First-principles data

Crystal; Space group; System; Theory; Result
wulfenite (PbMoO4); -; (001)-oriented surface, 12.0 Å thick; PBEsol; "mean nearest-neighbour (NN) spacing 1.895 Å; film thickness t from the outermost nuclear positions 10.72 Å; minimum nearest-neighbour distance 1.736 Å"
Pd1 S5 Se1 Ta2; Cm; two-dimensional (2D) nanosheet, number of layers: 1; PBE+D3(BJ); "mean nearest-neighbour (NN) spacing 2.421 Å; thickness between the outermost atoms 3.633 Å; lattice parameter along the a axis 3.259 Å; lattice parameter b 18.25 Å"